Relaxed structures from a DFT study of Ni on Ga's site at the Ga core of the perfect 60° dislocation in GaP (F-43m)

They can include metastable forms and reference structures, such as a clean host or a free molecule. Learned potentials proposed many of the starting structures, and made any amorphous part.

The defect in the dipole's cell (Ga287NiP288, charge -2, net moment 1 μB), relaxed in r2SCAN:
576
Lattice="18.2202 -18.9769 -0.8794 21.7806 18.9769 0.4988 0 0 15.4207" pbc="T T T"
P 22.122 -3.566 -0.009
Ga 17.62 -2.772 -0.02
Ga 24.342 -2.755 -0.006
P 20.065 -6.727 0.142
Ga 22.284 -5.934 0.12
P 15.47 -3.612 0.067
P 19.85 -16.214 0.196
Ga 22.136 -15.417 0.193
P 22.296 -13.043 0.219
Ga 24.569 -12.278 0.234
P 17.9 -9.898 0.249
P 24.622 -9.882 0.21
Ga 20.116 -9.095 0.204
Ga 26.877 -9.067 0.247
P 26.881 -6.648 0.182
Ga 15.633 -5.962 0.204
Ga 29.135 -5.74 0.243
P 29.164 -3.293 0.156
Ga 15.46 -15.439 0.267
P 15.635 -13.075 0.315
Ga 17.849 -12.262 0.253
P 10.665 -0.661 0.268
Ga 13.519 -9.136 0.367
P 13.468 -6.804 0.365
Ga 11.188 -2.932 0.388
P 11.325 -9.918 0.492
Ga 31.614 -2.548 0.49
Ga 9.108 -6.138 0.593
P 38.904 -0.425 0.631
P 6.886 -6.791 0.697
P 9.099 -3.848 0.71
Ga 34.405 0.412 0.733
Ga 4.983 -2.754 0.847
P 35.019 2.737 0.841
P 32.04 -0.221 0.907
Ga 33.107 6.739 0.945
P 5.52 -0.433 1.039
Ga 7.869 0.295 1.047
Ga 1.174 0.416 1.009
Ga 30.917 3.731 1.044
P 30.895 6.051 1.05
P 8.488 2.629 1.107
Ga 28.67 9.87 1.13
P 28.743 2.976 1.157
Ga 10.911 3.32 1.227
P 10.881 5.777 1.207
Ga 26.497 6.81 1.199
P 13.135 9.088 1.227
P 26.459 9.135 1.217
P 24.339 5.94 1.304
Ga 13.127 6.664 1.276
P 19.877 9.076 1.329
Ga 15.392 9.883 1.3
Ga 22.095 9.881 1.307
P 22.149 12.244 1.338
P 15.455 12.273 1.308
Ga 24.364 13.063 1.301
P 15.624 2.727 1.404
P 22.321 2.749 1.443
Ga 17.842 3.541 1.432
Ga 24.484 3.583 1.371
P 17.697 5.913 1.354
Ga 19.918 6.708 1.352
Ga 17.728 13.038 1.35
P 17.926 15.401 1.409
P 24.535 15.42 1.38
Ga 20.207 16.209 1.421
P 13.865 -0.514 1.492
P 27.184 -0.334 1.647
Ga 16.015 0.367 1.585
Ga 22.699 0.399 1.64
P 20.525 -0.425 1.66
P 18.758 -3.578 1.929
Ga 20.947 -2.772 1.89
P 25.575 -3.51 1.963
Ga 14.349 -2.814 1.976
Ga 27.831 -2.633 2.006
Ga 18.775 -15.414 2.131
Ga 21.187 -12.25 2.148
P 21.241 -9.878 2.133
Ga 23.481 -9.089 2.127
P 16.742 -6.753 2.131
P 23.448 -6.709 2.062
Ga 18.932 -5.939 2.062
Ga 25.685 -5.888 2.086
Ga 29.129 0.841 2.071
P 16.535 -16.237 2.169
P 18.948 -13.048 2.17
P 28 -9.911 2.193
Ga 16.796 -9.11 2.181
P 30.272 -6.605 2.201
Ga 14.564 -12.277 2.256
P 14.602 -9.926 2.279
Ga 12.373 -6.037 2.308
Ga 32.563 -5.862 2.348
P 12.259 -3.716 2.293
Ga 10.227 -9.168 2.438
P 32.733 -3.484 2.389
P 10.204 -6.86 2.493
Ga 35.074 -2.745 2.463
Ga 5.847 -5.975 2.649
P 35.6 -0.419 2.563
Ga 37.864 0.394 2.56
P 5.934 -3.635 2.749
Ga 8.145 -2.975 2.678
Ga 33.984 3.561 2.791
P 34.145 5.914 2.848
P 2.206 -0.4 2.936
Ni 31.213 0.539 2.879
P 31.825 2.739 2.916
P 8.765 -0.707 3
Ga 4.497 0.408 2.966
P 5.008 2.748 2.998
Ga 7.361 3.474 3.03
P 7.465 5.873 3.048
Ga 29.803 6.822 2.983
P 29.775 9.136 3.035
Ga 27.681 3.782 3.094
P 27.597 6.091 3.107
Ga 9.751 6.633 3.115
Ga 12.012 9.941 3.133
P 12.172 2.611 3.192
P 14.304 5.888 3.226
Ga 23.238 6.73 3.236
P 16.521 9.082 3.237
P 23.188 9.087 3.227
Ga 25.382 9.907 3.165
P 25.415 12.25 3.213
Ga 12.618 0.238 3.309
P 25.597 2.789 3.288
Ga 14.41 3.496 3.292
P 21.043 5.918 3.283
Ga 16.545 6.699 3.269
Ga 18.763 9.869 3.257
P 18.827 12.239 3.278
Ga 21.067 13.042 3.276
P 21.263 15.405 3.342
Ga 23.508 16.238 3.322
P 19.006 2.747 3.382
Ga 21.199 3.554 3.358
Ga 26.005 0.436 3.547
P 17.198 -0.428 3.56
P 23.848 -0.411 3.598
Ga 19.376 0.391 3.555
P 22.122 -3.565 3.846
Ga 17.621 -2.77 3.836
Ga 24.34 -2.749 3.845
P 15.472 -3.61 3.922
Ga 22.136 -15.416 4.049
P 20.067 -6.725 3.997
P 26.89 -6.638 4.034
Ga 22.285 -5.931 3.974
P 29.197 -3.268 3.995
P 19.849 -16.213 4.052
Ga 15.487 -15.426 4.11
P 22.298 -13.041 4.075
Ga 17.858 -12.256 4.104
Ga 24.571 -12.275 4.089
P 17.904 -9.893 4.103
P 24.625 -9.878 4.065
Ga 20.118 -9.091 4.058
Ga 26.88 -9.059 4.101
Ga 15.635 -5.959 4.058
Ga 29.145 -5.717 4.094
P 10.664 -0.66 4.124
P 15.648 -13.067 4.166
Ga 13.522 -9.13 4.219
P 13.471 -6.799 4.219
Ga 11.187 -2.931 4.243
P 11.329 -9.905 4.344
Ga 31.698 -2.528 4.297
Ga 9.108 -6.138 4.447
P 38.89 -0.418 4.496
Ga 34.633 0.394 4.527
P 6.886 -6.791 4.553
P 9.098 -3.848 4.566
P 32.394 -0.246 4.554
Ga 4.983 -2.753 4.702
P 35.066 2.744 4.673
Ga 30.905 3.791 4.8
Ga 33.111 6.755 4.785
P 5.521 -0.433 4.896
Ga 7.869 0.295 4.902
Ga 1.166 0.417 4.87
Ga 29.369 0.746 4.906
P 30.894 6.095 4.885
P 8.488 2.63 4.963
P 28.742 3.018 4.984
Ga 28.671 9.87 4.985
Ga 10.911 3.321 5.082
P 10.881 5.778 5.062
Ga 13.128 6.666 5.131
Ga 26.506 6.801 5.061
P 13.135 9.091 5.081
P 26.462 9.129 5.079
Ga 24.487 3.585 5.199
P 17.697 5.914 5.209
P 24.342 5.942 5.157
Ga 19.918 6.709 5.206
P 19.877 9.077 5.184
Ga 15.391 9.888 5.156
Ga 22.095 9.881 5.162
P 22.149 12.244 5.194
P 15.453 12.278 5.163
Ga 17.725 13.043 5.209
Ga 24.364 13.064 5.156
P 24.535 15.421 5.235
P 13.864 -0.514 5.347
P 15.624 2.727 5.259
P 22.327 2.75 5.297
Ga 17.842 3.541 5.286
P 17.922 15.408 5.272
Ga 20.203 16.216 5.28
P 27.29 -0.279 5.448
Ga 16.015 0.367 5.441
P 20.538 -0.42 5.521
Ga 22.716 0.4 5.498
Ga 20.951 -2.768 5.745
P 18.762 -3.573 5.785
P 25.588 -3.495 5.809
Ga 14.349 -2.814 5.831
Ga 27.839 -2.589 5.818
P 23.454 -6.702 5.916
Ga 18.936 -5.934 5.917
Ga 25.693 -5.876 5.935
P 16.539 -16.234 6.025
Ga 18.779 -15.411 5.989
P 18.95 -13.045 6.025
Ga 21.189 -12.247 6.003
P 21.244 -9.874 5.988
P 28 -9.91 6.047
Ga 16.805 -9.101 6.036
Ga 23.485 -9.084 5.982
P 16.746 -6.746 5.986
Ga 14.585 -12.255 6.106
P 14.612 -9.91 6.132
P 30.272 -6.602 6.053
P 12.258 -3.717 6.148
Ga 12.372 -6.038 6.163
Ga 32.56 -5.856 6.203
Ga 10.226 -9.17 6.292
P 10.203 -6.862 6.348
P 32.723 -3.471 6.253
Ga 35.067 -2.741 6.329
Ga 31.285 0.637 6.439
Ga 5.846 -5.974 6.505
Ga 8.145 -2.975 6.533
P 35.611 -0.419 6.472
Ga 37.873 0.396 6.451
P 5.933 -3.635 6.605
Ga 34.064 3.611 6.61
P 31.87 2.924 6.715
P 34.168 5.951 6.69
P 2.206 -0.399 6.794
Ga 4.497 0.408 6.821
Ga 29.801 6.817 6.832
P 8.764 -0.707 6.856
P 5.009 2.749 6.854
Ga 7.361 3.474 6.885
Ga 27.678 3.724 6.915
P 7.466 5.873 6.903
P 29.774 9.132 6.891
P 12.172 2.611 7.047
P 27.609 6.05 6.969
Ga 9.751 6.634 6.969
Ga 12.012 9.943 6.987
Ga 25.382 9.91 7.02
P 25.582 2.803 7.139
Ga 14.41 3.496 7.147
P 14.304 5.889 7.081
P 21.042 5.919 7.138
Ga 16.545 6.699 7.124
Ga 23.238 6.728 7.088
P 16.521 9.082 7.091
P 23.188 9.087 7.082
Ga 18.763 9.869 7.112
P 18.827 12.239 7.133
P 25.414 12.252 7.069
Ga 21.067 13.042 7.131
Ga 12.617 0.238 7.164
P 19.007 2.748 7.236
Ga 21.2 3.555 7.208
P 21.263 15.405 7.198
Ga 23.509 16.238 7.179
Ga 26.086 0.484 7.325
P 17.198 -0.427 7.414
P 23.917 -0.397 7.444
Ga 19.376 0.392 7.408
P 22.133 -3.557 7.7
Ga 17.622 -2.769 7.69
Ga 24.354 -2.742 7.691
Ga 22.291 -5.926 7.827
P 15.472 -3.609 7.777
P 29.172 -3.279 7.847
P 19.852 -16.211 7.91
Ga 22.138 -15.415 7.906
P 22.298 -13.04 7.93
Ga 24.571 -12.276 7.944
P 24.624 -9.878 7.919
Ga 20.121 -9.089 7.913
P 20.072 -6.721 7.852
P 26.886 -6.641 7.888
Ga 15.636 -5.958 7.913
Ga 29.14 -5.73 7.946
Ga 15.487 -15.429 7.962
P 15.646 -13.066 8.02
Ga 17.859 -12.256 7.959
P 17.906 -9.892 7.959
Ga 26.879 -9.062 7.955
P 10.663 -0.661 7.979
Ga 13.523 -9.129 8.074
P 13.471 -6.798 8.074
Ga 11.187 -2.931 8.098
P 11.329 -9.906 8.198
Ga 31.626 -2.6 8.173
Ga 9.109 -6.139 8.302
P 6.886 -6.792 8.408
P 9.098 -3.849 8.42
P 38.909 -0.424 8.367
P 32.198 -0.278 8.405
Ga 34.52 0.419 8.374
P 35.048 2.753 8.524
Ga 4.982 -2.754 8.559
Ga 33.117 6.753 8.637
Ga 1.177 0.418 8.734
Ga 30.914 3.791 8.667
P 30.894 6.094 8.74
P 5.518 -0.433 8.753
Ga 7.867 0.294 8.759
P 8.487 2.629 8.819
P 28.749 3.012 8.847
Ga 28.671 9.869 8.839
Ga 10.91 3.32 8.938
P 10.881 5.777 8.917
Ga 26.507 6.798 8.903
P 13.134 9.09 8.935
P 26.463 9.126 8.93
P 24.343 5.941 9.013
Ga 13.127 6.665 8.986
P 19.877 9.077 9.04
Ga 15.391 9.886 9.01
Ga 22.095 9.881 9.017
P 22.148 12.244 9.05
P 15.453 12.276 9.015
Ga 24.364 13.064 9.013
P 15.625 2.727 9.114
Ga 17.843 3.542 9.14
Ga 24.478 3.586 9.06
P 17.697 5.915 9.065
Ga 19.918 6.709 9.062
Ga 17.726 13.038 9.065
P 17.923 15.402 9.129
P 24.534 15.421 9.092
Ga 20.206 16.212 9.138
P 13.865 -0.514 9.202
P 22.322 2.748 9.15
Ga 16.015 0.367 9.295
Ga 22.73 0.4 9.33
P 20.548 -0.42 9.367
P 27.177 -0.341 9.361
P 18.764 -3.572 9.639
Ga 20.953 -2.768 9.597
P 25.583 -3.507 9.668
Ga 14.348 -2.814 9.686
Ga 27.845 -2.646 9.709
Ga 29.08 0.874 9.661
Ga 18.774 -15.413 9.844
P 21.243 -9.876 9.843
Ga 23.483 -9.087 9.837
P 16.747 -6.745 9.841
P 23.451 -6.706 9.771
Ga 18.938 -5.933 9.771
Ga 25.69 -5.888 9.792
P 16.53 -16.236 9.88
P 18.948 -13.046 9.881
Ga 21.188 -12.249 9.858
P 27.999 -9.912 9.902
Ga 16.806 -9.099 9.891
P 30.268 -6.607 9.909
Ga 14.59 -12.251 9.962
P 14.612 -9.908 9.988
Ga 12.372 -6.038 10.018
P 12.258 -3.717 10.003
Ga 10.228 -9.17 10.148
Ga 32.559 -5.872 10.059
P 32.716 -3.49 10.107
P 10.203 -6.862 10.204
Ga 35.06 -2.748 10.179
P 35.554 -0.412 10.298
Ga 37.842 0.396 10.289
Ga 5.848 -5.978 10.361
Ga 8.146 -2.977 10.388
Ga 31.355 0.682 10.411
P 5.935 -3.638 10.46
Ga 34.09 3.628 10.475
P 34.17 5.962 10.55
P 31.889 2.958 10.586
P 8.765 -0.709 10.71
P 2.204 -0.399 10.659
Ga 4.496 0.408 10.681
P 5.007 2.748 10.711
Ga 7.36 3.474 10.741
Ga 29.807 6.82 10.692
P 29.775 9.133 10.747
Ga 27.66 3.763 10.786
P 7.464 5.873 10.759
P 27.605 6.075 10.824
Ga 9.75 6.632 10.825
Ga 12.01 9.937 10.842
P 12.172 2.61 10.902
P 14.304 5.888 10.936
Ga 23.238 6.728 10.945
P 16.519 9.083 10.947
P 23.189 9.085 10.937
Ga 25.384 9.904 10.874
P 25.416 12.247 10.923
Ga 12.618 0.237 11.019
P 25.578 2.799 10.999
Ga 14.41 3.496 11.002
P 21.043 5.916 10.993
Ga 16.544 6.7 10.979
Ga 18.762 9.869 10.969
P 18.825 12.238 10.991
Ga 21.066 13.041 10.988
Ga 23.507 16.238 11.036
P 19.006 2.747 11.091
Ga 21.198 3.553 11.065
P 21.261 15.404 11.058
Ga 25.998 0.47 11.249
P 17.201 -0.428 11.266
P 23.859 -0.415 11.313
Ga 19.381 0.391 11.258
Ga 17.622 -2.77 11.545
P 15.472 -3.61 11.632
P 22.126 -3.564 11.556
Ga 24.346 -2.756 11.553
P 20.068 -6.725 11.707
P 26.883 -6.647 11.746
Ga 22.287 -5.932 11.684
P 29.173 -3.292 11.722
P 19.841 -16.213 11.767
Ga 15.487 -15.43 11.824
Ga 22.132 -15.417 11.761
P 22.294 -13.043 11.786
Ga 17.857 -12.258 11.816
Ga 24.568 -12.278 11.8
P 17.904 -9.894 11.814
P 24.622 -9.881 11.775
Ga 20.119 -9.092 11.769
Ga 26.877 -9.068 11.812
Ga 15.635 -5.959 11.769
Ga 29.139 -5.746 11.808
P 10.665 -0.662 11.833
P 15.644 -13.067 11.878
Ga 13.522 -9.13 11.931
P 13.47 -6.799 11.929
Ga 11.187 -2.933 11.953
Ga 31.637 -2.627 12.037
P 11.327 -9.907 12.055
Ga 9.109 -6.141 12.159
P 38.863 -0.416 12.222
Ga 34.544 0.411 12.25
P 6.887 -6.797 12.266
P 9.098 -3.85 12.276
P 32.239 -0.313 12.303
Ga 4.985 -2.754 12.412
P 35.05 2.75 12.388
Ga 33.115 6.753 12.502
P 5.526 -0.434 12.606
Ga 7.872 0.294 12.613
Ga 1.151 0.418 12.588
Ga 30.904 3.793 12.554
P 30.892 6.094 12.602
P 8.489 2.629 12.673
P 28.738 3.011 12.701
Ga 28.674 9.862 12.701
Ga 10.912 3.32 12.793
P 10.881 5.777 12.772
Ga 13.128 6.664 12.841
Ga 26.505 6.797 12.773
P 13.134 9.089 12.791
P 26.463 9.125 12.788
Ga 24.478 3.587 12.927
P 17.696 5.912 12.918
P 24.341 5.941 12.87
Ga 19.917 6.707 12.916
P 19.877 9.074 12.894
Ga 15.39 9.887 12.868
Ga 22.095 9.878 12.872
P 22.15 12.241 12.903
P 15.449 12.28 12.878
Ga 17.722 13.043 12.921
Ga 24.365 13.063 12.864
P 24.538 15.419 12.944
P 15.624 2.726 12.969
P 22.32 2.748 13.008
Ga 17.842 3.54 12.996
P 17.912 15.411 12.987
Ga 20.195 16.215 12.993
P 13.865 -0.515 13.056
Ga 16.016 0.366 13.148
P 20.531 -0.424 13.227
P 27.162 -0.342 13.227
Ga 22.705 0.399 13.206
P 18.76 -3.576 13.494
P 25.575 -3.512 13.527
Ga 14.348 -2.815 13.541
Ga 20.949 -2.772 13.455
Ga 29.08 0.863 13.508
P 23.448 -6.709 13.628
Ga 18.935 -5.937 13.627
Ga 27.835 -2.65 13.578
P 16.517 -16.239 13.745
Ga 18.765 -15.416 13.703
P 18.943 -13.049 13.738
Ga 21.184 -12.252 13.715
P 21.24 -9.879 13.699
Ga 16.803 -9.103 13.747
Ga 23.481 -9.09 13.693
P 16.745 -6.748 13.697
Ga 25.687 -5.893 13.651
Ga 14.584 -12.257 13.821
P 14.61 -9.912 13.844
P 27.999 -9.914 13.758
P 30.268 -6.61 13.769
Ga 12.372 -6.04 13.874
Ga 32.556 -5.862 13.925
P 12.258 -3.719 13.859
Ga 10.226 -9.175 14.008
P 32.703 -3.476 13.991
Ga 35.048 -2.741 14.041
P 10.203 -6.866 14.06
Ga 5.847 -5.975 14.214
Ga 8.146 -2.975 14.243
P 35.505 -0.404 14.203
Ga 37.809 0.395 14.165
P 5.935 -3.635 14.315
Ga 31.341 0.654 14.304
Ga 34.077 3.617 14.344
P 34.165 5.953 14.41
P 2.21 -0.402 14.498
Ga 4.499 0.407 14.528
P 31.879 2.939 14.455
P 8.766 -0.708 14.566
P 5.009 2.748 14.564
Ga 7.361 3.473 14.595
P 7.465 5.872 14.613
Ga 29.81 6.802 14.568
P 29.776 9.12 14.608
Ga 27.67 3.741 14.676
P 27.606 6.06 14.685
Ga 9.75 6.631 14.68
Ga 12.011 9.935 14.699
Ga 25.379 9.911 14.727
P 12.172 2.61 14.757
P 14.304 5.888 14.791
P 21.04 5.917 14.848
Ga 16.545 6.697 14.834
Ga 23.236 6.728 14.803
P 16.521 9.08 14.801
P 23.187 9.086 14.792
Ga 18.763 9.867 14.821
P 18.828 12.236 14.841
P 25.414 12.252 14.776
Ga 21.069 13.04 14.839
Ga 12.62 0.238 14.874
P 19.005 2.746 14.947
P 25.577 2.794 14.859
Ga 14.41 3.495 14.857
Ga 21.197 3.554 14.924
P 21.265 15.402 14.903
Ga 23.51 16.235 14.886
P 17.194 -0.43 15.123
Ga 19.37 0.39 15.117
Ga 26 0.464 15.128
P 23.854 -0.414 15.171
